gaseous Ta(O)H, name: hydridooxotantalum; r²SCAN-D4//ωB97X-D3(BJ) (remark: not checked against measurements; a ground state's spin is unsure); vertical ionization energy 7.95 eV; adiabatic IE 7.84 eV; vertical EA 1.15 eV; adiabatic electron affinity (EA_a) 1.19 eV
cleavage of the Si-N bond in SiF3-NHSiH3 (a Si3N4 model cluster) by aqueous F⁻, 1 further explicit water, etchant at 1 mol/L, an alternative to the lowest path found, associative path; PBE0-D3(BJ)/SMD//B3LYP-D4 (remark: this method missed its lab check; with so few waters the separated reactants lie too high, so the etchant seems too reactive; ωB97M-V's Si-N barriers are far below those from measured etch rates); free energy of activation ΔG_act (25 °C, max. rise from reactants or any prior minimum) 79.8 kJ/mol
amidine formation on Ru(0001) via Me-amd(ad) + CH3CH2OH(ad) → HMe-amd(ad) + CH3CH2O(ad), HMe-amd: N,N'-dimethylacetamidine, Me-amd: N,N'-dimethylacetamidinate; harmonic transition-state theory on optB88-vdW//rev-vdW-DF2 (remark: the same calculation in rev-vdW-DF2 missed its lab check on barriers); log10 of the forward reaction rate per site in s⁻¹ at unit coverages and 200 °C 10.6; log10 of the forward reaction rate per site in s⁻¹ at unit coverages and 300 °C 10.8; log10 of the forward reaction rate per site in s⁻¹ at unit coverages and 400 °C 10.9; log₁₀(k_−1/s⁻¹), reverse step, per site with θ = 1 for each reacting adsorbate, T = 300 °C 9.7
the gas-phase dissociative electron attachment e⁻ + SnMeCl3 → SnCl3⁻ + CH3; CCSD(T)//ωB97X-D3(BJ) (remark: not checked against measurements); thermodynamic threshold energy at 0 K -1.17 eV
4H-SiC(0001), with one H on each top Si atom, after adsorbing 12.2 H per nm², 0.98 nm² cell; r²SCAN+rVV10 (remark: a rebuilt layer, which a real surface needn't reach; on the hexagonally stacked one of this polytype's two terraces); ⟨q_Bader⟩ before modification, surface C sites taking up 1 added H -2.89 e; mean QTAIM (Bader) atomic charge of surface C in the modified surface, 1 added H attached -2.18 e; pre-modification average C–Si back-bond distance (bonds that remain unbroken) at surface C sites that bind 1 added H 1.884 Å; mean d(C–Si) of intact back bonds, post-modification, surface C with 1 added H 1.874 Å
amorphous InGaZnO4 of low density (5.24 g/cm³), In atom (bonded to 4 O at 2.05 to 2.10 Å), defect-free, quenched sample 5; r2SCAN (remark: such values missed their lab check, which had only other elements; a learned potential made the glass); ¹¹⁵In quadrupole coupling C_Q (eQV_zz/h) 303 MHz; electric field gradient asymmetry parameter 0.52
the gas-phase dissociative ionization e⁻ + BCl3(NHMe2) → BCl2(NHMe2) + Cl⁺ + 2 e⁻; PBE0-D3(BJ)//ωB97X-D3(BJ) (remark: not checked against measurements); thermodynamic threshold energy at 0 K 17.84 eV
isolated system of one neutral nitrogen atom and one neutral chlorine atom, lowest-energy state found, with respect to the isolated atoms; scalar-relativistic ωB97M-V (remark: not checked against measurements); interaction potential at an internuclear distance of 0.35 Å 820.8 eV; interaction potential at an internuclear distance of 0.4 Å 586.1 eV; interaction potential at an internuclear distance of 0.45 Å 433.4 eV; interaction potential at an internuclear distance of 0.5 Å 330.7 eV; interaction potential at an internuclear distance of 0.6 Å 205.5 eV; interaction potential at an internuclear distance of 0.7 Å 122.3 eV
unsupported 12-cation-layer HfO2 (110) slab cleaved from the tetragonal P42/nmc phase, indexing cell: 3.6 × 3.6 × 5.2 Å, adsorbates: none; r²SCAN+rVV10 (remark: not checked against measurements; it may have no barrier to the lower form; only metastable); surface energy (mean of both faces) 2.07 J/m^2; ΔE vs. bulk monoclinic (P21/c) 407.8 meV per cation; ΔE above the lowest-energy configuration found for the same film 130 meV per cation; vacuum-level difference ΔE_vac between the two sides (absolute value) 0.01 eV
C-type Dy2O3, lanthanum substitutional on dysprosium (La_Dy), 8a site, CN = 6 (O), d_avg = 2.28 Å; r2SCAN; r_min(La–O), charge state q = -1 2.40 Å; off-center displacement of La (charge state -1) 0.15 Å
otherwise H-terminated GaN(0001) with one Si atom substituted at the nearest equivalent top-layer site not bonded to the reaction site, reaction CH3* + H* → CH4(g) (recombinative desorption) at two neighbouring top atoms (Ga-CH3 and Ga-H), H on 3 of every 4 surface atoms, 1.05 nm² slab cell; r²SCAN+rVV10 (remark: this method missed its lab check on barriers); forward reaction barrier, Ea,fwd 2.71 eV; reverse activation barrier measured from the adsorbed final state 0.50 eV
electron-induced dipolar dissociation of gaseous C2F5 into F⁻ and CF3CF⁺, parent molecule: pentafluoroethyl radical; B2GP-PLYP-D3(BJ)//ωB97X-D3(BJ) (remark: not checked against measurements); thermodynamic threshold energy at 0 K 11.78 eV
Nb(CH3)Cl_ads → Nb(CH3)_ads + Cl_ads on silicon-terminated NbSi2(10-12); harmonic transition-state theory on r²SCAN+rVV10//rev-vdW-DF2 (remark: the same calculation in rev-vdW-DF2 missed its lab check on barriers); log10 of the rate constant of the forward reaction in s⁻¹ at 200 °C 4.6; log10 of the rate constant of the forward reaction in s⁻¹ at 300 °C 6.2; log10 of the rate constant of the forward reaction in s⁻¹ at 400 °C 7.4; log₁₀(k_−1/s⁻¹), reverse step, per site with θ = 1 for each reacting adsorbate, T = 300 °C 7.4
L12 Mg3In in Pm-3m, r2SCAN structure; HSE06 + Boltzmann transport with a constant mean free path (remark: not checked against measurements); orbital magnetoresistance with the field perpendicular to the current (three-axis average, field × mean free path = 100 T nm) 2.4 %; orbital magnetoresistance with the field perpendicular to the current (three-axis average, field × mean free path = 1000 T nm) 49 %; orbital Δρ/ρ (B ∥ I, three-axis average, Bℓ = 100 T nm) 1.8 %; orbital Δρ/ρ (B ∥ I, three-axis average, Bℓ = 1000 T nm) 30 %
SiF2* ⟶ SiF* + F* at the Ni-terminated (100) facet of δ-phase Ni2Si (lattice constants b < a < c); harmonic transition-state theory on r²SCAN+rVV10//rev-vdW-DF2 (remark: the same calculation in rev-vdW-DF2 missed its lab check on barriers); log10 of the rate constant of the forward reaction in s⁻¹ at 200 °C 2.4; log10 of the rate constant of the forward reaction in s⁻¹ at 300 °C 4.2; log10 of the rate constant of the forward reaction in s⁻¹ at 400 °C 5.4; log₁₀(k_−1/s⁻¹), reverse step, per site with θ = 1 for each reacting adsorbate, T = 300 °C 10.3; log₁₀ of the surface reaction probability per collision from the gas phase at 300 °C 0.0
gas-phase reaction Ga(NEtMe)3 + H2S → Ga(NEtMe)2(SH) + HNEtMe; transition-state theory on CCSD(T)//PBE0-D3(BJ) (remark: not checked against measurements; the reactants first form a complex; the barrier from the reactants' complex may be much higher); log10 of the rate per molecule in s⁻¹ at a co-reactant partial pressure of 100 Pa and 200 °C 1.6; log10 of the rate per molecule in s⁻¹ at a co-reactant partial pressure of 100 Pa and 300 °C 1.6; log10 of the rate per molecule in s⁻¹ at a co-reactant partial pressure of 100 Pa and 400 °C 1.6